Computed values

formula; space group; system; theory; remark; top zone-centre optical mode [cm⁻¹]
Na2ThBr6; P-31m; -; rVV10; without LO-TO splitting; 182
Cu4LaBa; P6/mmm, no. 191; -; AM05; without LO-TO splitting; 173
ZnPd3CuHf; R3m, no. 160; -; DFT-r2SCAN; without LO-TO splitting; 353
HfNa2Cl2Br4; C2/m, no. 12; -; PET-OMAD-S (machine-learned potential); without LO-TO splitting; 286
MgCdGe2As4; I-4; at 3 GPa; PET-OMat-S (machine-learned potential); without LO-TO splitting; 304
NiFe2Mn; R-3m, no. 166; -; DFT-PBEsol; "doubtful; without LO-TO splitting"; 272
ε-TaN; P-62m, no. 189; at 6 GPa; DFT-r2SCAN; without LO-TO splitting; 719
ScAgSiSe4; I-4, no. 82; -; DFT-PBEsol; without LO-TO splitting; 412
Zn3Mg2Se4Te; R3m, no. 160; -1.2% uniaxial strain along [1-100]; SevenNet-l3i5 (machine-learned potential); without LO-TO splitting; 298
Ga4P3As; P3m1, no. 156; -; DFT-PBEsol; without LO-TO splitting; 374
GeSi2C3; P3m1, no. 156; on the lattice of TiSi2C3; DFT-r2SCAN; without LO-TO splitting; 882
Al3InN3Sb; P3m1, no. 156; -; DFT-HSE06; without LO-TO splitting; 792